Simulation summary

monoclinic zirconium oxide (space group P2₁/c), complex formed by interstitial hydrogen and interstitial fluorine, charge -1, spin 1/2, about C1 symmetry, nucleus: Zr with 7 O at 2.06 to 2.23 Å, 3.42 Å from the atom with the most spin; r2SCAN on HSE06 geometries (remark: hardly checked against measurements for such a metal; this charge is never the stable one; the orbital term is left out, and may be large; the isotropic part lacks core polarization; in a test radical the isotropic part was over 25% off the all-electron value); axial hyperfine parameter b of ⁹¹Zr (defined by A∥ = a + 2b): 1.04 MHz
reaction TiCpCl* → Ti(Cp)* + Cl* on Si-terminated C49-TiSi2(021) (axes a < c < b); r2SCAN+rVV10//rev-vdW-DF2 (remark: the same calculation in rev-vdW-DF2 missed its lab check; the surface itself rearranges; the saddle has no imaginary mode on a rigid slab; the barrier may be far too high, as the path may not begin at the reactant's lowest pose); energy barrier for the surface reaction from the adsorbed initial state: 0.69 eV